Simulation summary

When CrMoN2 [P-3m1] (-2.25% biaxial strain in the (11-20) plane) is calculated with PBE (remark: doubtful), the cell parameter a is 2.759 angstrom, the cell parameter along the c axis is 5.274 angstrom, the calculated density is 8.241 g/cc, the mean nearest-neighbour (NN) spacing is 2.042 angstrom, the distance from molybdenum to the closest atom in its first coordination shell is 2.136 angstrom and the longest Mo bond length in the first coordination shell is 2.149 angstrom.